Calculated properties

* ordered BaN3Br0.5Cl0.5 (Pm): mBEEF mean electron mass 1.08 m_e
* Yb2MnSe4 (I4_1/amd), bismuth on the manganese site (Bi_Mn), sublattice concentration 1/4: AM05 (remark: doubtful: it includes the strain energy of another functional's geometry) substitution energy 1.08 eV
* MgAg3Ga3, (10-11) film, about 13 Å thick (on the ordered crystal's own axes), with Cu for the outermost Ag: DFT-PBEsol (remark: doubtful) density of states within about 0.2 eV of the Fermi level 0.291 states/eV per atom
* chalcopyrite CuGaSe2 (I-42d), iron on the gallium site (Fe_Ga), sublattice concentration 1/8: PBEsol+SOC (remark: doubtful: the moment doesn't fit the electron count, so bands are partly filled on this k-mesh) net spin moment of the cell 4.502 μB, largest spin moment on one atom 3.285 μB, largest orbital moment on one atom, in size 0.099 μB